Computed values

crystal & case & method & remark & isotropic ⁶⁹Ga hyperfine coupling a [MHz] & axial ⁶⁹Ga hyperfine coupling b (A∥ = a + 2b) [MHz] \\
\hline
wurtzite gallium nitride & $\mathrm{B_{Ga}}$-$\mathrm{Cd_{Ga}}$ associate, charge 0, spin 1/2, about C1 symmetry, nucleus: Ga with 4 N at 1.91 to 2.04 Å, 2.04 Å from the atom with the most spin & PBEsol on HSE06 geometries & the isotropic part lacks core polarization & -49.6 & -1.54 \\
zinc-blende gallium arsenide & $\mathrm{Ga_{As}}$-$\mathrm{V_{As}}$ associate, charge 0, spin 1/2, about C1 symmetry, nucleus: Ga with 1 Ga at 2.41 Å and 3 As at 2.45 to 2.50 Å, 2.41 Å from the atom with the most spin & r2SCAN on HSE06 geometries & rough, as it's sensitive to the k-mesh; the isotropic part lacks core polarization; in a test radical the isotropic part was over 25% off the all-electron value & 52.8 & 5.33 \\
beta-gallium(III) oxide & $\mathrm{Rh_{Ga}}$ center, charge +2, spin 1, on the Ga site with 6 O at a mean 2.00 Å, about Cs symmetry, nucleus: Ga with 6 O at 1.91 to 2.10 Å, 3.12 Å from the atom with the most spin, mean of 2 alike & HSE06 & the isotropic part lacks core polarization & -11.5 & 0.34 \\